Calculated properties

Formula & Space group & System & Functional & Remark & Defect formation enthalpy ΔHf [eV] \\
\hline
SrY2Sn9 & P4/mmm & neutral missing tin atom (v_{Sn}) (site 4 of 4), 24-atom simulation cell, with respect to the elemental phases & DFT (LDA) & doubtful: it includes the strain energy of another functional's geometry & 1.1 \\
Hf3Ti2In3 & P63/mcm & neutral neon at an interstitial site (Ne_{i}), 32-atom simulation cell, with respect to the elemental phases & MACE-MPA-0 (machine-learned potential) & - & 0.3 \\
BaGaSbF & P4/nmm & neutral nitrogen at an interstitial site (N_{i}), 32-atom simulation cell, with respect to the elemental phases & DFT-HSE06 & doubtful: it includes the strain energy of another functional's geometry & 1.1 \\
Cd5Zn3Se8 & P3m1 & neutral missing selenium atom (v_{Se}) (site 3 of 8), 48-atom simulation cell, with respect to the elemental phases & SevenNet-l3i5 (machine-learned potential) & - & 2.8 \\
AgVF6 & P42/mcm & neutral V vacancy, 32-atom cell, from the pure elements & r²SCAN+D3(BJ) & doubtful: it includes the strain energy of another functional's geometry & 17.1 \\
Mg10LaPd2 & P-1 & neutral missing palladium atom (v_{Pd}), 26-atom simulation cell, with respect to the elemental phases & r²SCAN+SOC & doubtful: it includes the strain energy of another functional's geometry & 2.5 \\
Ba8Sb5Te & I-4 & neutral missing antimony atom (v_{Sb}) (site 2 of 2), 28-atom simulation cell, with respect to the elemental phases & r²SCAN+SOC & doubtful: it includes the strain energy of another functional's geometry & 1.8 \\
InGaAsSb & P2221 & neutral O interstitial, 32-atom cell, from the pure elements & r²SCAN+D4 & - & -1.4 \\
dolomite-type CaCoC2O6 & - & neutral calcium-on-cobalt antisite defect (Ca_{Co}), 40-atom simulation cell, with respect to the elemental phases & DFT-PBEsol & - & -5.7 \\
TiGeTe4 & - & neutral tellurium-on-titanium antisite defect (Te_{Ti}) in a sheet, 36-atom simulation cell, with respect to the elemental phases & r²SCAN+D3(BJ) & doubtful: it includes the strain energy of another functional's geometry & 3.6 \\
Ti2Nb8Ge3Si3 & P1 & neutral Ti-on-Si antisite (site 1 of 2), 32-atom cell, from the pure elements & optB88-vdW & doubtful: it includes the strain energy of another functional's geometry & 2.3 \\
SnSi6CGe6 & P1 & neutral missing silicon atom (v_{Si}) (site 3 of 6), 28-atom simulation cell, with respect to the elemental phases & DFT-PBEsol & doubtful: it relaxed to a cell whose proportions differ from the given one's by over 8% & 1.5 \\
MgCdIn4O8 & R3m & neutral indium interstitial (In_{i}), 28-atom simulation cell, with respect to the elemental phases & MACE-MPA-0 (machine-learned potential) & - & 3.5 \\
Cd6SSe2Te3 & C222 & neutral fluorine at an interstitial site (F_{i}), 24-atom simulation cell, with respect to the elemental phases & DFT-PBEsol & - & -2.1 \\
Ta2NbW4 & Cm & neutral missing tungsten atom (v_{W}) (site 3 of 4), 28-atom simulation cell, with respect to the elemental phases & DFT-HSE06 & doubtful: it includes the strain energy of another functional's geometry & 4.5 \\
CrNi7 & Fm-3m & neutral missing nickel atom (v_{Ni}) (next to 2 Cr and 10 Ni), Ni-rich limit, 32-atom supercell & PET-OMat-S (machine-learned potential) & - & 1.7 \\
MgCd4Zn3S8 & Cm & neutral missing sulfur atom (v_{S}) (site 5 of 8), 32-atom simulation cell, with respect to the elemental phases & r²SCAN+D3(BJ)-ATM & - & 3.6 \\
RbLiAg2Br4 & I222 & neutral Ag vacancy, 32-atom cell, from the pure elements & DFT-HSE06 & doubtful: it includes the strain energy of another functional's geometry & 1.4 \\
CoAl4 & I4/mmm & neutral missing aluminum atom (v_{Al}) (13-fold site), Co-rich limit, 25-atom supercell & DFT-r2SCAN & - & 2.0 \\
Au7CuIn2Sb2 & C2/m & neutral Cu interstitial, 24-atom cell, from the pure elements & DFT-PBEsol & doubtful: the cells may differ in a second way, such as a distortion that only some of them made, so their differences needn't come from the stated change & 0.4 \\
MgZn3S4 & P3m1 & neutral missing sulfur atom (v_{S}) (site 8 of 8), 48-atom simulation cell, with respect to the elemental phases & PET-OMat-S (machine-learned potential) & doubtful & 3.6 \\
CdZn4Te5 & I-4 & neutral missing zinc atom (v_{Zn}), 30-atom simulation cell, with respect to the elemental phases & r²SCAN+SOC & doubtful: it includes the strain energy of another functional's geometry & 2.4 \\
La3SnO2 & I4/mmm & neutral La interstitial, 30-atom cell, from the pure elements & PET-OMat-S (machine-learned potential) & - & 3.2 \\
KLiCu2Cl4 & I222 & neutral Li-on-Cu antisite, 32-atom cell, from the pure elements & DFT-PBEsol & - & -2.4 \\